Task: estimate the r2SCAN meta-GGA result for Sc<sub>4</sub>ON (space group Imma).
Answer: volume magnetization μ<sub>0M</sub> 0.025 T and degree of spin polarisation at the Fermi energy 24 %

Q: What does r2SCAN+rVV10 give for C<sub>14</sub>H<sub>8</sub>CuN<sub>4</sub>S<sub>2</sub> (space group C2/c)?
A: The volume magnetization μ<sub>0M</sub> is 0.035 T.

Q: What does r2SCAN meta-GGA give for UAm6O12 (space group R-3)?
A: The volume magnetization μ<sub>0M</sub> is 1.46 T and the degree of spin polarisation at the Fermi energy is 100 %.

Q: What does r2SCAN+U give for PdCoBa<sub>2</sub>O<sub>6</sub> (space group C2/m)?
A: The volume magnetization μ<sub>0M</sub> is 0.17 T and the degree of spin polarisation at the Fermi energy is -97 %.

Task: estimate the r2SCAN+rVV10 result for C<sub>6</sub>H<sub>8</sub>Mn<sub>3</sub>O<sub>10</sub>P<sub>2</sub> (space group P2<sub>1</sub>/c).
Answer: volume magnetization μ<sub>0M</sub> 0.17 T

Task: estimate the r2SCAN meta-GGA result for SnMnCuSe<sub>4</sub> (space group Imma).
Answer: volume magnetization μ<sub>0M</sub> 0.29 T and degree of spin polarisation at the Fermi energy 78 %

Task: estimate the r2SCAN meta-GGA result for RuMn<sub>3</sub>La<sub>4</sub>Si<sub>4</sub> (space group P-4m2).
Answer: volume magnetization μ<sub>0M</sub> 0.086 T and degree of spin polarisation at the Fermi energy 0.0 %

Task: estimate the r2SCAN meta-GGA result for Fe5As (space group C2/m).
Answer: volume magnetization μ<sub>0M</sub> 2.13 T and degree of spin polarisation at the Fermi energy -38 %